DFT results

CH2C(O)CHCCHC_ads on iridium (111) by rev-vdW-DF2 → shortest interfacial C–Ir bond, adsorbate C to surface Ir 1.98 Å, shortest interfacial O–Ir bond, adsorbate O to surface Ir 2.07 Å, longest C–C bond in the adsorbed species 1.48 Å, intra-adsorbate C–O bond length 1.31 Å